Simulation summary

| Crystal | Space group | Case | Method | Remark | Result | experiment |
|---|---|---|---|---|---|---|
| BiSbS3 | R3m | - | HSE06@PBE | - | theoretical energy band gap 0.81 eV | - |
| TiCu | P-6m2 | (11-20) facet, 4.1 Å film | PBE | - | vacuum work function 3.60 eV | - |
| NaCl-type SrS | - | Se(S) defect, 1 in 27 | LDA | doubtful: it includes the strain energy of another functional's geometry | substitution energy 0.62 eV | - |
| Sn3Ge2Si | P3m1 | (11-20) surface, 4.3 Å film, hydrogen-capped | SevenNet-l3i5 (machine-learned potential) | - | surface formation energy with respect to the bulk and H2 molecules 0.506 J/m2 | - |
| ScInGa2O6 | P-3m1 | - | SevenNet-l3i5 (machine-learned potential) | - | elastic stiffness constant C44 93.05 GPa | - |
| ordered Sc0.5Ga0.5N | R-3m | (10-10) facet, 5.4 Å film | PBEsol | - | surface energy σ 1.65 J/m2 | - |
| LiNbO3-type TiFeO3 | - | Ge(Fe) defect, 1 in 8 | LAK | - | net spin magnetization integrated over the cell 4 μ_B; maximum atom-resolved spin moment 3.719 μ_B | - |
| TaW2 | Fmmm | (001) facet, 6.8 Å film | r²SCAN | - | density of states within about 0.2 eV of the Fermi energy 0.846 states/eV per atom | - |
| Ca3Cu2O4Cl2 | I4/mmm | (101) facet, 11.4 Å film | PBE | - | vacuum work function 5.11 eV | - |
| TiSi2O6 | C222 | - | PBE | - | theoretical widest band gap in the vicinity of the Fermi level 4.019 eV; theoretical energy gap between occupied and unoccupied states 4.019 eV | - |
| In2GaTe2Se | P3m1 | (11-20) surface, 8.4 Å film | r²SCAN | doubtful: the gap is so narrow that the bands may be crossed or inverted | theoretical energy band gap 0.05 eV | - |
| CoNi2Al3 | P4/mmm | (110) facet, 8.0 Å film | PBEsol | - | surface energy σ 2.01 J/m2 | - |
| AlB2 | P6/mmm | - | PBEsol | - | ΔEf -0.07 eV atom⁻¹ | formation enthalpy -16 kcal/mol (298 K) |
| MnFeNi2 | I-4m2 | - | PBE | - | unit-cell parameter a 3.553 Å; cell length c 7.484 Å; crystal density 8.023 g/cm^3; ⟨dNN⟩ 2.512 Å; minimum distance between any two atoms 2.512 Å | - |
| ordered Mg0.125Cd0.375Zn0.5O | P3m1 | Mg(Zn) (q = 0) defect (site 2 of 2), 32-atom cell | PBEsol | - | theoretical widest band gap in the vicinity of the Fermi level 0.530 eV; theoretical energy gap between occupied and unoccupied states 0.530 eV | - |
| Rb2CaH4 | I4/mmm | - | PBEsol | - | ΔEf -0.35 eV atom⁻¹ | - |
| NiPS3 | C2/m | - | r²SCAN | not the ground state | theoretical energy band gap 0.66 eV | band gap 1.6 eV (monoclinic, approximate) |
| Sn2GeSe6 | P-31m | sheet, 1 layer | PBE+D3(BJ) | - | cleaving energy 0.36 J/m2 | - |
| Si2CGe | Cm | (010) surface, 8.5 Å film | PBEsol+D3(BJ) | - | ionisation energy 4.91 eV | - |
| ZnBi2SnO6 | R3 | Ti substituting for Bi (site 2 of 2), 1 in 8 | PBEsol | - | net spin magnetization integrated over the cell 0.999 μ_B; maximum atom-resolved spin moment 0.708 μ_B | - |
| Bi2Sb2SeTe5 | P2/m | sheet, 1 layer | PBE+D3(BJ) | - | ⟨dNN⟩ 3.020 Å; separation of the outermost nuclei along the surface normal 7.534 Å; unit-cell parameter a 4.253 Å; length of lattice vector b 7.379 Å | - |
| tetragonal SnP | - | (110) facet, 8.1 Å film | PBEsol | - | surface energy σ 0.61 J/m2 | - |
| ZrCuSi2 | P4/nmm | (100) surface, 7.3 Å film | PBEsol | - | density of states within about 0.2 eV of the Fermi energy 0.574 states/eV per atom | - |
| Ge2SiC | P3m1 | (11-20) surface, 7.2 Å film | RPBE | doubtful: it includes the strain energy of another functional's geometry | surface energy σ 0.49 J/m2 | - |